With HISS, we obtain for a near-interface O vacancy in a-SiO2/β-Ga2O3(-201) (1.4 Å into the amorphous SiO2 from interface 1, at a site bonded to 2 Si, Fermi level at the VBM of β-Ga2O3, against O2 molecules) (remark: one site in one model; not converged with the cell's size; not checked against measurements) a formation energy (charge +2) of -1.87 eV.
Calculations on gaseous CrO2H2⁻ (doublet, anion of: dihydridodioxochromium) with ωB97X-D3(BJ) yield a zero-point energy of 0.522 eV, a lowest harmonic wavenumber of 343 cm-1 and a highest harmonic wavenumber of 1855 cm-1.
Calculations on the gas-phase reaction Mo(NtBu)2(StBu)2 + SiH4 → Mo(NtBu)2H(StBu) + SiH3(StBu) with ωB97M-V//PBE0-D3(BJ) (remark: not checked against measurements) yield an activation enthalpy at 298 K (one step, from separated reactants) of 90.4 kJ/mol, a Gibbs energy of activation at 298 K and 1 bar (one step, from separated reactants) of 137 kJ/mol, a Gibbs energy of activation at 500 K and 1 bar (one step, from separated reactants) of 169 kJ/mol and a Gibbs energy of activation at 700 K and 1 bar (one step, from separated reactants) of 200 kJ/mol.
Calculations on gaseous Me2NNH2 (name: 1,1-dimethylhydrazine) with ωB97M-V//ωB97X-D3(BJ) yield a N 2p share of the orbital emptied by vertical ionization of 69 %, a H 1s share of the orbital emptied by vertical ionization of 20 %, a N 2s share of the orbital emptied by vertical ionization of 6 % and a root-mean-square radius of the orbital emptied by vertical ionization of 1.4 Å.
With optB88-vdW on rev-vdW-DF2 geometries, we obtain for an ordered monolayer of the phosphonic acid C12H27O3P (R-PO(OH)2 → RPO3H* + ½ H2, R = dodecyl) on adsorbate-free Cu(111) surface (surface density 3.64 molecules per nm², 1 in each cell) (remark: not checked against measurements) a reaction energy per molecule (from the uncoated surface and the gas, negative if favourable) of -2.75 eV.
With HSE06 ΔSCF on r²SCAN+rVV10 geometries, we obtain for a surface O atom (bonded to H and 2 Al, and to Zr of the adsorbate; donating 2 H bonds to O; level with the adsorbate-free surface's top heavy atom; one of 3 alike) beside intact adsorbed ZrF4 on hydroxyl-covered (0001) face of alpha-Al2O3 bearing 15.3 bridged OH groups per square nanometre (coverage = 0.73/nm2) (remark: its lab check passed, but had no case like this) a core-level O 1s binding energy (from the vacuum level of the adsorbate-free surface, calibrated to one measured line) of 535.91 eV and a core-level O 1s binding-energy shift (relative to the substrate's own line) of 1.76 eV.
Calculations on B_i in 4H-carborundum with r2SCAN yield a distance from the B atom to its nearest neighbour, C (charge +1) of 1.73 Å and a distance from the B atom to its nearest neighbour, C (charge -1) of 1.45 Å.
With ωB97M-V//ωB97X-D3(BJ), we obtain for the gas-phase electron–WH2F3 collision process yielding the WHF3⁺ fragment ion, a neutral H atom and 2 free electrons (remark: not checked against measurements) a thermochemical threshold energy at 0 K of 10.78 eV.
Calculations on a Ga atom (bonded to 4 O at 1.81 to 1.91 Å) (the lower in coupling of 2 such) in amorphous InGaZnO4 quenched at 270 K/ps (pristine structure from quench run 6) with LAK on r²SCAN geometries (remark: such values missed their lab check; a learned potential made the glass) yield a quadrupole coupling C_Q of ⁷¹Ga of 12.5 MHz.
With r²SCAN+rVV10, we obtain for h-BN-like AlN with 16.7% Sc substitution on the cation sublattice, layers constrained to be planar (in-plane lattice fixed to that of wurtzite (0001) at +3% biaxial strain, one Al40Sc8N48 special quasirandom structure) (remark: not checked against measurements) a lattice constant a of 3.275 Å and a lattice constant c of 4.310 Å.
Calculations on TiF4 adsorbed on amorphous SiO2 with 4.1 OH per nm² (coverage 0.69 per nm², intact) with rev-vdW-DF2//r²SCAN+rVV10 (remark: the same calculation in r2SCAN+rVV10 missed its lab check; one small patch, and a learned potential made the glass; the surface is metastable, as it has a lower form) yield an adsorption energy (negative if bound) of -0.77 eV.
Calculations on CH2CHCHC_ads on tungsten (110) with rev-vdW-DF2 yield a shortest bond from adsorbate C to surface W of 2.03 Å, a shortest bond from adsorbate H to surface W of 2.02 Å, a longest C-C bond length within the adsorbate of 1.53 Å and a longest C-H bond length within the adsorbate of 1.16 Å.
With ωB97M-V//PBE0-D3(BJ), we obtain for the gas-phase reaction Sn(NH2)4 → Sn(NH2)3 + NH2 (remark: not checked against measurements) a bond dissociation enthalpy at 298 K of 307.3 kJ/mol, a Gibbs energy of reaction at 298 K and 1 bar of 257 kJ/mol, a Gibbs energy of reaction at 500 K and 1 bar of 223 kJ/mol and a Gibbs energy of reaction at 700 K and 1 bar of 189 kJ/mol.
Calculations on a P_Ge-O_i pair in zinc-blende SiGe (alloy with ordered site occupancies, energetically preferred defect structure taken separately for each charge) with DD-r²SCAN (remark: not checked against measurements) yield a lowest principal value of the elastic dipole (positive if it expands the crystal) (charge -1, Fermi level at the valence band top) of -2.9 eV, a middle principal value of the elastic dipole (positive if it expands the crystal) (charge -1, Fermi level at the valence band top) of 0.3 eV and a highest principal value of the elastic dipole (positive if it expands the crystal) (charge -1, Fermi level at the valence band top) of 2.4 eV.
With PBEsol on r²SCAN geometries, we obtain for an extra Al atom in amorphous AlN (charge 0, mean over cells) (remark: not checked against measurements; a learned potential made the glass; charge or spin leaves the guest in some cells; an electronic state is unsure; a lower path may be missing) a barrier to migrate 10 Å from its lowest site of 3.29 eV.
Calculations on an In atom (bonded to 5 O; 2.60 Å from the defect) at interstitial H (charge -1; as a hydroxyl; nearest metals Zn at 2.4 Å, Zn at 2.4 Å, Zn at 2.6 Å, In at 2.6 Å and In at 2.7 Å) in amorphous 3:1:2 indium-gallium-zinc oxide with r2SCAN (remark: such values missed their lab check, which had only other elements; a learned potential made the glass; it may ionize in a larger cell; metals trap two of the electrons, and in HSE06 such forms are almost never as stable as charge +1) yield a quadrupole coupling C_Q of ¹¹⁵In of 164 MHz and a field-gradient asymmetry η of 0.39.